DFT results

LiBiTe₂ in R3̄m, No. 166, temperature: 300, doping: 20; r2SCAN meta-GGA; complexity factor with 10²⁰ electrons per cm³ at 300 K: 1.6; ratio of the best axis's peak power factor with electrons at 300 K to the worst axis's at that doping: 200.2; complexity factor with 10²⁰ holes per cm³ at 300 K: 4.1; ratio of the best axis's peak power factor with holes at 300 K to the worst axis's at that doping: 1.3
mercury titanate in C2/m, No. 12, temperature: 300, doping: 20; r2SCAN meta-GGA; complexity factor with 10²⁰ electrons per cm³ at 300 K: 3.2; ratio of the best axis's peak power factor with electrons at 300 K to the worst axis's at that doping: 16.0; complexity factor with 10²⁰ holes per cm³ at 300 K: 3.8; ratio of the best axis's peak power factor with holes at 300 K to the worst axis's at that doping: 2.1
MgZrNi2Bi2 in I-42d, temperature: 300, doping: 20; r2SCAN meta-GGA; complexity factor with 10²⁰ electrons per cm³ at 300 K: 3.6; ratio of the best axis's peak power factor with electrons at 300 K to the worst axis's at that doping: 1.1; complexity factor with 10²⁰ holes per cm³ at 300 K: 1.3; ratio of the best axis's peak power factor with holes at 300 K to the worst axis's at that doping: 1.1; two-signed Seebeck coefficient at 300 K: 0 μV/K
rock-salt LaP in Fm-3m, temperature: 300, doping: 20; DFT (PBEsol); complexity factor with 10²⁰ electrons per cm³ at 300 K: 5.4; complexity factor with 10²⁰ holes per cm³ at 300 K: 3.5
Sr₂ZnN₂ in I4/mmm, No. 139, temperature: 300, doping: 20; r2SCAN meta-GGA; complexity factor with 10²⁰ electrons per cm³ at 300 K: 3.6; ratio of the best axis's peak power factor with electrons at 300 K to the worst axis's at that doping: 2.8; complexity factor with 10²⁰ holes per cm³ at 300 K: 3.1; ratio of the best axis's peak power factor with holes at 300 K to the worst axis's at that doping: 339.9
Pt₂SeS in P4̄m2, No. 115, temperature: 300, doping: 20; r2SCAN meta-GGA; complexity factor with 10²⁰ electrons per cm³ at 300 K: 1.1; ratio of the best axis's peak power factor with electrons at 300 K to the worst axis's at that doping: 1.3; complexity factor with 10²⁰ holes per cm³ at 300 K: 3.1; ratio of the best axis's peak power factor with holes at 300 K to the worst axis's at that doping: 1.1